Calculated properties

Crystal	Symmetry	System	Method	Remark	Result
L10 MnGa	P4/mmm	+2% strain applied along the [110] axis	PET-OMat-S (machine-learned potential)	not the ground state; doubtful: it relaxed to a cell whose proportions differ from the given one's by over 8%	strain energy 1.873 meV/atom; uniaxial stress σ (positive in tension) 2.239 GPa
Ta3WAs4	P-1	-	MACE-MPA-0 (machine-learned potential)	-	incompressibility 181 GPa